r2SCAN meta-GGA run on tetragonal Mg2Sc2Li (I4/mmm) (remark: doubtful: the average over energy may be far from the value at the Fermi level itself, and can even change the other way) finished: density of states N(E) averaged over approximately E_F ± 0.2 eV = 0.877 states/eV per atom